DFT results

- a Ga dangling bond (backed by two As and one O) near the interface of Al2O3 on cation-terminated In0.5Ga0.5As(001), 0.5 Å into the In0.5Ga0.5As from interface 2, the lower cation-terminated (001) face of In0.5Ga0.5As against Al2O3, total charge 0, reaction: Ga-F + H2O → Ga-OH + HF: HISS (remark: one path at one site in one model; an end point may not be fully relaxed; more than one step, with one saddle converged; not checked against measurements) energy of the transition state relative to the neutral passivated site alone and H2O in the gas 0.88 eV
- Si dangling bond back-bonded to three Si atoms near the HfSiO$_4$/Si(001) interface, 0.5 Å into the Si from interface 2, the lower (001) face of Si against HfSiO4, total charge 0, reaction: Si-Cl + H2O → Si-OH + HCl: HISS (remark: one path at one site in one model; more than one step, with one saddle converged; not checked against measurements) energy of the transition state relative to the neutral passivated site alone and H2O in the gas 0.93 eV